First-principles data

Within r²SCAN ΔSCF on r²SCAN+rVV10 geometries, a Mo atom (in ClMoO2; bonded to 2 O and Cl, and to Ni of the surface) of reacted MoO2Cl2 (split into ClMoO2 (on Ni) and Cl (on Ni)) on pristine Ni(111) (surface coverage 1.20 nm⁻²) (remark: not checked against measurements; other products may be lower; less sure for a transition metal in a compound) is found to have a core-level Mo 3d5/2 binding-energy shift (relative to Mo bonded to 2 O and 2 Cl in gaseous MoO2Cl2, after adding the adsorbate-free surface's work function) of -5.26 eV, an initial-state part of the Mo 3d5/2 shift (relative to Mo bonded to 2 O and 2 Cl in gaseous MoO2Cl2, after adding the adsorbate-free surface's work function) of -1.25 eV and a final-state (screening) part of the Mo 3d5/2 shift (relative to Mo bonded to 2 O and 2 Cl in gaseous MoO2Cl2, after adding the adsorbate-free surface's work function) of -4.01 eV.